DFT results

compound	symmetry	system	functional	remark	substitution energy [eV]
MoSeTe	P-6m2, no. 187	point defect Bi_Te, 1-in-8 replacement	r²SCAN+rVV10	doubtful: it includes the strain energy of another functional's geometry	1.39
beta-gallium selenide	-	point defect I_Se, doped at 1 in 16, biaxially strained by +2.4% in the (0001) plane	PBE+D3(BJ)	doubtful	0.93